Task: estimate the r²SCAN + one-dimensional multiphonon theory with HSE06 coupling result for a substitutional antimony impurity neighboring a substitutional arsenic impurity in diamond cubic silicon (space group Fd3̄m, cubic) (M_tot = 0 μ_B at q = +2, M_tot = 1 μ_B at q = +1) (remark: the pair isn't bound at some charges; other routes probably dominate; such values missed their lab check badly, and real capture can be far faster).
Answer: direct NMP hole capture cross section, 300 K, charge state +1 1e-22 cm²